DFT results

Task: estimate the r²SCAN-L result for HfMo3C4 in Cmmm, no. 65.
Answer: volume 11 Å³/atom

Task: estimate the PBEsol result for RbLiZnS2 in I-4m2, no. 119.
Answer: volume 21 Å³/atom

Q: What does HSE06 give for Zr8AgAuIn2 in C2/m?
A: The calculated band gap is 0.0 eV.

Task: estimate the N12-SX result for Cu2GaScS4 in I-42m (on the lattice of Cu2GaAlS4).
Answer: calculated band gap 2.3 eV

Task: estimate the HSEsol result for CaBePH in P3m1, no. 156.
Answer: calculated band gap 1.7 eV

Task: estimate the r²SCAN result for Ba3Sn2O7 in Cmmm, no. 65 ((001)-plane biaxial strain: +2%).
Answer: volume 16 Å³/atom

Q: What does HSE06 give for RuGa2Al6 in P-62m, no. 189?
A: The calculated band gap is 0.0 eV.

Q: What does LDA give for ScIn3AlN5 in R3m, no. 160?
A: The calculated band gap is 0.5 eV.

Task: estimate the HISS result for cubic Hf3N4 in I-43d, no. 220 (uniaxial strain ∥ [110]: +1.5%) (remark: without LO-TO splitting).
Answer: highest zone-center phonon 734 cm-1

Q: What does PBEsol give for Pb2SeTe in R-3m, no. 166 ((0001)-plane biaxial strain: -3%) (remark: without LO-TO splitting)?
A: The highest zone-center phonon is 146 cm-1.

Task: estimate the B3LYP result for CuCd2As2O8 in P-1, no. 2.
Answer: calculated band gap 3.9 eV

Task: estimate the HSE06 result for Rb2VCl3F in Immm, no. 71 (remark: not the ground state).
Answer: lowest optical phonon at the zone centre (negative if imaginary) 47.24 cm⁻¹

Task: estimate the MACE-MPA-0 (machine-learned potential) result for TaTiGe2Si2 in C2/m, no. 12.
Answer: bulk modulus 139 GPa

Task: estimate the r²SCAN result for YScZnNi in F-43m, no. 216.
Answer: density 5.658 g/cm³, mean distance to the nearest neighbour 2.908 Å, lattice constant a 6.715 Å and mean distance from the Zn site to its 8 nearest neighbours 2.908 Å

Task: estimate the r²SCAN result for Ca2Cu3Si in R-3m, no. 166.
Answer: formation energy -0.2 eV/atom

Task: estimate the LDA result for Sr4SeTe3 in Cmmm (remark: without LO-TO splitting).
Answer: highest zone-center phonon 164 cm-1

Q: What does N12 give for defect stannite ZnGa2Se4 (remark: doubtful)?
A: The static dielectric constant is 11.

Task: estimate the MACE-MPA-0 (machine-learned potential) result for GaIn3BAs5 in Cm, no. 8.
Answer: bulk modulus 59 GPa

Q: What does r²SCAN0 give for CsMg2Cl5 in C2, no. 5?
A: The volume is 32 Å³/atom.

Task: estimate the r²SCAN+rVV10 result for PtNiCuAl3 in P4mm (remark: doubtful).
Answer: Drude plasma energy (along c) 5.099 eV

Task: estimate the PET-MAD-S 1.6 (machine-learned potential) result for SnGeTe4 in P-42c, no. 112.
Answer: shear modulus (Hill average) 9.29 GPa, Young's modulus (Hill average) 24.03 GPa, elastic constant C11 29.23 GPa, elastic constant C12 7.52 GPa, elastic constant C13 20.42 GPa and elastic constant C33 32.02 GPa

Q: What does r²SCAN give for BeCd3S2Te2 in Fmm2, no. 42?
A: The density is 5.200 g/cm³, the mean distance to the nearest neighbour is 2.397 Å, the lattice constant a is 8.380 Å, the lattice constant b is 8.628 Å, the lattice constant c is 11.76 Å and the mean distance from the Be site to its 4 nearest neighbours is 2.302 Å.

Task: estimate the r²SCAN+SOC result for WTa3 in Immm, no. 71.
Answer: volume 17 Å³/atom

Q: What does PBEsol give for L10 NiFe in P4/mmm, no. 123 ((110)-plane biaxial strain: +0.5%) (remark: without LO-TO splitting)?
A: The highest zone-center phonon is 298 cm-1.

Task: estimate the PBEsol result for NiCo4Pd in P2/m.
Answer: density of states within about 0.2 eV of the Fermi level 0.864 states/eV per atom, spin polarisation near the Fermi level -63.82 %, shear modulus (Hill average) 112.4 GPa, Young's modulus (Hill average) 290.1 GPa, largest spin moment on one atom 1.735 μB and Poisson's ratio (Hill average) 0.291

Task: estimate the r²SCAN result for GaAl5PAs5 in P3m1 (+2.4% biaxial strain in the (0001) plane).
Answer: energy relative to the unstrained cell 13.97 meV/atom and mean in-plane stress, positive in tension 3.993 GPa

Q: What does PBEsol give for Ta2Co3Cu in R-3m, no. 166?
A: The lowest optical phonon at the zone centre (negative if imaginary) is -83.48 cm⁻¹.

Task: estimate the r²SCAN result for Ti2AlC in R3m, no. 160.
Answer: lowest optical phonon at the zone centre (negative if imaginary) 169.7 cm⁻¹

Q: What does LAK give for K2Mg2PAs in P4mm, no. 99?
A: The volume is 26 Å³/atom.

Task: estimate the LDA result for TiHfZn4 in F-43m, no. 216 (remark: doubtful: differences from other cells or methods may come from unequal k-meshes, smearings or other settings).
Answer: largest spin moment on one atom 0.718 μB

Q: What does PBEsol give for Ni5GeGa in P4/mmm, no. 123?
A: The lowest optical phonon at the zone centre (negative if imaginary) is 129.3 cm⁻¹.

Task: estimate the r²SCAN result for HfIr in P4/mmm, no. 123 (using the NbIr cell parameters).
Answer: density of states within about 0.2 eV of the Fermi level 0.686 states/eV per atom and mean Fermi velocity 6.961 10⁵ m/s